Calculated properties

Compound & Space group & System & Functional & Remark & Result \\
\hline
SnSe & - & sheet, -2% biaxial strain in its plane & revPBE & doubtful: the cell's symmetry or starting geometry may have kept it from a lower structure & hole mass (harmonic mean over directions) 0.105 m_e; energy relative to the unstrained cell 9.389 meV/atom; mean in-plane stress, positive in tension -0.441 N/m \\
InGa2P3 & I-4m2, no. 119 & uniaxial strain ε = -2.4% along [100] & rVV10 & - & hole mass (harmonic mean over directions) 0.177 m_e \\
BeZnO2 & I-42d, no. 122 & - & vdW-DF-cx & - & hole mass (harmonic mean over directions) 0.979 m_e \\
CuAlCl4 & Cmmm & - & PBE+D4+U & doubtful & hole mass (harmonic mean over directions) 1.686 m_e \\